{"formula": "La4Al2O9", "sg": "P21/c", "case": "self-trapped hole", "xc": "r²SCAN", "trapping energy [eV]": 0.65, "level above valence band [eV]": 1.91, "distortion energy [eV]": 1.26}
{"formula": "monoclinic Ga₂O₃", "case": "Zn–Cl defect pair (ZnGa–ClO)", "xc": "HSE06", "transition level above valence band (+2/+1) [eV]": 0.32, "transition level below conduction band (+2/+1) [eV]": 3.87, "transition level above valence band (+1/0) [eV]": 0.52, "transition level below conduction band (+1/0) [eV]": 3.66}
{"formula": "C₂H₃O₇PU", "sg": "P2₁/c", "xc": "HSE06", "calculated layer band gap [eV]": 4.31}
{"formula": "C8H14N2O9Sr", "sg": "C2/c", "case": "(110) surface, ending in half a plane of O over HN", "xc": "r²SCAN+rVV10", "filled surface states above valence top [eV]": 0.14, "empty surface states below conduction bottom [eV]": 1.03, "tensile surface stress averaged over directions [N/m]": 0.2}
{"formula": "ZrNi₄In", "sg": "F4̄3m", "case": "neutral Zr vacancy defect (VZr), Zr-rich", "xc": "r²SCAN", "unrelaxed formation energy [eV]": 3.47}
{"formula": "LiAlTe₂", "sg": "I4̄2d", "case": "Al on the Te site (AlTe)", "xc": "r²SCAN+rVV10 with HSE06 band edges", "remark": "further charges may be stable", "zero phonon line (electron capture at charge +1) [eV]": 1.72, "relaxation energy (electron capture at charge +1) [eV]": 0.59, "mean phonon energy (electron capture at charge +1) [meV]": 21, "classical barrier to nonradiative capture (electron capture at charge +1) [eV]": 0.53, "emission peak if radiative (electron capture at charge +1) [eV]": 1.12, "emission width at 300 K (electron capture at charge +1) [eV]": 0.42}
{"formula": "Ag₂CdSnSe₄", "sg": "I4̄2m", "case": "(001) facet, terminated by half a layer of Ag over 2 Se, from the bulk band edges", "xc": "r²SCAN+rVV10", "ionization energy [eV]": 5.2}
{"formula": "BaGa₄O₇", "sg": "P6₃/m", "case": "(101̄1) facet, terminated by O over O and Ga", "xc": "r²SCAN", "filled surface states above valence top [eV]": 0.72, "empty surface states below conduction bottom [eV]": 0.21, "tensile surface stress averaged over directions [N/m]": 0.6}
{"formula": "KC₆O₃NH₂Cl₂", "sg": "P1̄", "case": "(011̄) facet, terminated by half a layer of Cl over H, from the bulk band edges", "xc": "r²SCAN+rVV10", "ionization energy [eV]": 5.2}
{"formula": "2H-WSe₂", "case": "As replacing Se (AsSe), defect formation energy minimized over growth conditions", "xc": "r²SCAN+rVV10 with HSE06 band edges", "formation energy with Fermi level in mid gap [eV]": 0.25}
{"formula": "alpha-quartz SiO₂", "case": "vacancy–F defect pair (VSi–FO)", "xc": "HSE06", "transition level above valence band (+1/0) [eV]": 2.65, "transition level below conduction band (+1/0) [eV]": 5.13, "transition level above valence band (0/-1) [eV]": 3.64, "transition level below conduction band (0/-1) [eV]": 4.15, "transition level above valence band (-1/-2) [eV]": 4.71, "transition level below conduction band (-1/-2) [eV]": 3.07}
{"formula": "Nb₄AlC₃ MAX phase", "xc": "r²SCAN", "nearest neighbours (Nb–C) [Å]": 2.17, "nearest neighbours (Nb–Al) [Å]": 2.90}